## In2Ga2SSe3 in P1
r2SCAN+D3(BJ) results
lattice parameter a: 3.819 Å
lattice parameter b: 6.667 Å
lattice parameter c: 16.92 Å

## BaSr4InAl5 in P-6m2
DFT-r2SCAN results
lattice parameter a: 5.904 Å
lattice parameter c: 11.01 Å

## LiH2SeI in Pmma
DFT-r2SCAN results
lattice parameter a: 7.444 Å
lattice parameter b: 4.306 Å
lattice parameter c: 6.736 Å

## Zr2InN MAX phase, Sn-on-In substitution, 1 out of 8
DFT-r2SCAN results
lattice parameter a: 3.290 Å

## HP-clinoenstatite MgSiO3, C-on-Si substitution, 12.5% C substitution
DFT-HSE06 results
lattice parameter a: 9.381 Å
lattice parameter b: 8.824 Å
lattice parameter c: 4.969 Å
mean dopant–neighbour distance over the 4 closest atoms: 1.412 Å
relative change in volume per atom: -1.886 %

## Ca2ZnGa4Al3 in C222, In substituting for Ga (site 2 of 3), 1 in 12
DFT-r2SCAN results
lattice parameter a: 6.032 Å
lattice parameter b: 6.055 Å
lattice parameter c: 10.98 Å
mean dopant–neighbour distance over the 4 closest atoms: 2.710 Å
relative change in volume per atom: 1.620 %

## Pt3Al in I4/mcm, Au substituting for Pt (site 1 of 2), 1 in 24
DFT-r2SCAN results
lattice parameter a: 5.484 Å
lattice parameter c: 7.886 Å
mean dopant–neighbour distance over the 12 closest atoms: 2.794 Å
relative change in volume per atom: 0.497 %

## CsHSe in R3m, Te-on-Se substitution, 1 out of 16
DFT-r2SCAN results
lattice parameter a: 5.728 Å
lattice parameter c: 10.96 Å
average nearest-neighbor distance at the doped site: 1.666 Å
relative change in volume per atom: 1.122 %

## MgScInS4 in Imma, Te-on-S substitution (next to 1 In, 1 Mg and 2 Sc), 1 out of 16
DFT-r2SCAN results
lattice parameter a: 7.608 Å
lattice parameter b: 7.611 Å
lattice parameter c: 10.84 Å
mean dopant–neighbour distance over the 4 closest atoms: 2.812 Å
relative change in volume per atom: 2.562 %

## Co2AuS4 in I41/amd
DFT-r2SCAN results
lattice parameter a: 6.834 Å
lattice parameter c: 9.665 Å

## Ga2Al6As5Sb3 in Cm
DFT-r2SCAN results
lattice parameter a: 27.14 Å
lattice parameter b: 4.148 Å
lattice parameter c: 7.182 Å

## CaV2O5 in Pmmn, Ta-on-vanadium substitution, 1 out of 8
DFT-r2SCAN results
lattice parameter a: 3.607 Å
lattice parameter b: 11.40 Å
lattice parameter c: 4.922 Å
average nearest-neighbor distance at the doped site: 1.790 Å
relative change in volume per atom: 1.686 %

## NbCrN in P4/nmm, Hf substituting for Nb, 1 in 8
DFT-r2SCAN results
lattice parameter a: 3.018 Å
lattice parameter c: 7.371 Å
mean dopant–neighbour distance over the 5 closest atoms: 2.193 Å
relative change in volume per atom: 0.778 %

## AgIn4 in I4/m
DFT-PBEsol results
lattice parameter a: 6.899 Å
lattice parameter c: 4.886 Å
crystal density: 8.099 g/cm³
avg. NN distance rNN: 2.985 Å
smallest interatomic separation: 2.985 Å

## Hf4ZnN2S in P-6m2
DFT-r2SCAN results
lattice parameter a: 3.270 Å
lattice parameter c: 12.85 Å

## NbMoRu6 in P4/mmm, Zr-on-Nb substitution, 1 out of 4
DFT-r2SCAN results
lattice parameter a: 3.857 Å
lattice parameter c: 7.726 Å
mean dopant–neighbour distance over the 12 closest atoms: 2.795 Å
relative change in volume per atom: 0.700 %